Formula & Case & Functional & Remark & Result \\
\hline
P-for-Mo substitution at the CSL interface of tetragonal MoSi2(110) and WC-type TaN(0001) (N-terminated) & solute coverage 1 atom per 0.71 nm², 4:9 coincidence cell, 0.1° rotation, TaN strained 2.8% and 2.5% & PBEsol & not checked against measurements; an idealized interface, with no sites tried inside the TaN; the solute relaxes over 1 Å off that site & segregation energy from a substitutional site in bulk MoSi2 (negative if bound) (most stable site) -4.69 eV \\
Mo-site Co substitution at the coincidence interface joining tetragonal MoSi2(110) to Si-terminated 3C-SiC(111) & most compressed Mo site, solute density 1/0.71 nm⁻², coincidence cell 4:9, twist 0.1°, ε(SiC) = -2%, -2.3% & r²SCAN & not checked against measurements; an idealized interface, with no sites tried inside the SiC & segregation energy from a substitutional site in bulk MoSi2 (negative if bound) -0.31 eV \\
Al substituting for Si at the (114)[1-10] symmetric tilt grain boundary in C11b MoSi2 & substituting for Si 3.1 Å from the boundary plane, one solute atom per 0.81 nm² & r²SCAN & not checked against measurements & segregation energy from a substitutional site in bulk MoSi2 (negative if bound) 0.10 eV \\
Cu on the Si site at the tetragonal MoSi2(110)‖bcc Ta(110) coincidence interface & 1.06 nm² of interface per solute atom, supercell with 3:7 surface cells, rotation angle 24.7°, in-plane strains in Ta of 1.4% and -3.1% & r²SCAN & not checked against measurements; an idealized interface, with no sites tried inside the Ta & segregation energy from a substitutional site in bulk MoSi2 (negative if bound) (most stable site) -0.22 eV \\
Cl substituting for Si at the coincidence interface of tetragonal MoSi2(110) with N-terminated wurtzite AlN(000-1) & one solute atom per 0.71 nm², matched at 4:9 surface cells, rotated by 0.1°, AlN strained by -2.8% and -3.1% & PBEsol & not checked against measurements; an idealized interface, with no sites tried inside the AlN & segregation energy from a substitutional site in bulk MoSi2 (negative if bound) (most stable site) -2.32 eV \\
W substituting for Mo at the coincidence interface of tetragonal MoSi2(110) with Ti-terminated TiN(111) & substituting for Mo 3.5 Å from the interface plane, one solute atom per 0.71 nm², matched at 4:9 surface cells, rotated by 0.1°, TiN strained by 0.9% and 0.6% & r²SCAN & not checked against measurements; an idealized interface, with no sites tried inside the TiN & segregation energy from a substitutional site in bulk MoSi2 (negative if bound) 0.01 eV \\
Mo substituting for Si at the coincidence interface of tetragonal MoSi2(110) with O-terminated α-quartz SiO2(0001) & one antisite atom per 1.59 nm², matched at 9:7 surface cells, rotated by 19°, SiO2 strained by 4.4% and 4% & r²SCAN & not checked against measurements; an idealized interface, with no sites tried inside the SiO2; the partner has distorted & segregation energy from a substitutional site in bulk MoSi2 (negative if bound) (most stable site) -2.82 eV \\
Ti-substituted Mo site at the tetragonal MoSi2(110)–β-Si3N4(0001) coincidence-lattice interface & solute coverage 1 atom per 0.53 nm², 3:1 coincidence cell, 29.9° rotation, Si3N4 strained 3.1% and 2.8% & PBEsol & not checked against measurements; an idealized interface, with no sites tried inside the Si3N4 & segregation energy from a substitutional site in bulk MoSi2 (negative if bound) (most stable site) -0.25 eV \\